crystal	symmetry	theory	300 K nanowire resistivity for a square cross section 8 nm on a side [micro-ohm cm]
CaBeAl3	I4mm, tetragonal	DFT-PBEsol	24.3
NiAgSn2	P-3m1	DFT-PBEsol	17.2
LiZr2GaAl4	P4/mmm	DFT-PBEsol	33.3
Ca2PdPt2	Immm, orthorhombic	DFT-PBEsol	28.5
Ru5B7	P-6m2, hexagonal	DFT-PBEsol	11.3
Nb2N3	P-4m2, tetragonal	DFT-PBEsol	45.5
Li2IrPd	R-3m, rhombohedral	DFT-PBEsol	8.0
ZrCuSi	I4/mmm, tetragonal	DFT-PBEsol	30.5